Computed values

GeBi₂Te₄, free-standing 2D crystal
functional: r2SCAN
electron affinity: 4.14 eV